When a free-standing (001) slab of polar orthorhombic (Pca21) HfO$_{2}$ with 6 cation layers (polar axis c, 1×2 cell, with 2 × (OH⁻ added on the positive face and H⁺ added on the negative face), doped with 1 Ca for Hf and 1 O vacancy per 52 Å² cell, dopants in the outermost cation layer at the polarization's negative face) is calculated with PBEsol on r²SCAN+rVV10 geometries (remark: not checked against measurements), the solution energy (taking up rock-salt CaO and giving off monoclinic HfO2) is -0.956 eV per Ca.

When a free-standing (100) film of 7 cation layers cut from rock salt (Fm-3m) MgO (3×3 cell, bare, doped with 1 Ca for Mg per 79 Å² cell, dopants in the outermost cation layer) is calculated with r²SCAN+rVV10 (remark: not checked against measurements), the solution energy (taking up rock-salt CaO and giving off rock-salt MgO) is 0.014 eV per Ca and the E$_{vac}$ offset change vs. undoped film (dopant-side face − far face) is -0.40 eV.